First-principles data

ordered K₂Si₀.₅Ge₀.₅Sb₂ [I222] by MS2 (remark: doubtful: it includes the strain energy of another functional's geometry) → E_form -0.30 eV per atom
Ba₂MnCo₃Sb₄ [C222] by SCAN+rVV10 (remark: doubtful: it includes the strain energy of another functional's geometry) → E_form -0.41 eV per atom
ordered In₀.₂₅Ga₀.₂₅Al₀.₅P [P3m1] by r2SCAN → E_form -0.57 eV per atom
Ga₂InAsS₃ [Cm] by PBEsol → E_form -0.52 eV per atom
ordered Mg₀.₂Cd₀.₈Te₀.₄Se₀.₆ [P1] by AM05 (remark: doubtful: it includes the strain energy of another functional's geometry) → E_form -0.61 eV per atom
RbLuIn₂I₆ [R3] by r2SCAN → E_form -1.30 eV per atom
NbWAsP [Imm2] by LDA → E_form -0.58 eV per atom
HfAgInSn [Pmmm] by r2SCAN+SOC → E_form -0.13 eV per atom